First-principles data

Ag3Sn (I4/mmm)
functional: BLYP
remark: doubtful: it includes the strain energy of another functional's geometry
enthalpy of formation: 0.1 eV per atom
experiment: Ag3Sn (ε, Pmmn): formation enthalpy -16.7 kJ/mol (298 K, nominal composition Ag0.744Sn0.256, tin solution calorimetry)

Ru1 Si1 Ta1 (P21/m)
functional: MACE-MPA-0 (machine-learned potential)
enthalpy of formation: -0.6 eV per atom

Co1 Pt5 (P4/mmm)
functional: SOGGA
remark: doubtful: it includes the strain energy of another functional's geometry
enthalpy of formation: 0.0 eV per atom

CaMgIn (P-62m)
functional: GGA-PBEsol
enthalpy of formation: -0.4 eV per atom

Ca1 Cu4 Sb2 (P42/mnm)
functional: r2SCAN meta-GGA
enthalpy of formation: -0.3 eV per atom

Co1 Fe1 Mn1 Pt1 (P4mm)
functional: TM
remark: doubtful: it includes the strain energy of another functional's geometry
enthalpy of formation: 0.0 eV per atom

ordered Sn0.125Ge0.875S0.25Se0.5Te0.25 (I4mm)
functional: r2SCAN meta-GGA
remark: doubtful: it includes the strain energy of another functional's geometry
enthalpy of formation: -0.1 eV per atom

BaS6 (C2/c)
functional: MACE-MPA-0 (machine-learned potential)
enthalpy of formation: -0.5 eV per atom